Computed values

- monoclinic silver indium tungstate in P2/c, indium-on-silver antisite (In<sub>Ag</sub>): r2SCAN with HSE06 band edges (remark: further charges may be stable) transition level above valence band (+2/0) 2.54 eV, transition level below conduction band (+2/0) 0.98 eV
- monoclinic Ag1 As1 Hf1 O5 in C2/c, oxygen vacancy (V<sub>O</sub>), 4e site (0, 0.07, 0.25): DD-RSH-CAM (remark: further charges may be stable; The perfect crystal gains by a distortion that a defect or a carrier set off in another calculation, so it is probably unstable at 0 K, and these numbers are for the undistorted form) transition level above valence band (+2/+1) 3.94 eV, transition level below conduction band (+2/+1) 1.43 eV, transition level above valence band (+1/0) 4.05 eV, transition level below conduction band (+1/0) 1.33 eV